Simulation summary

FeS, sheet; GGA-PBE; electron work function 4.85 eV